Computed values

Crystal & Space group & System & Theory & N–S bond length at the defect [Å] \\
\hline
monoclinic hafnia & P21/c, No. 14 & substitutional N on the O site complexed with substitutional S on the O site (NO–SO), charge state +1, 3-fold coordinated O site, C1 symmetry & RPBE at r²SCAN's lattice & 1.738 \\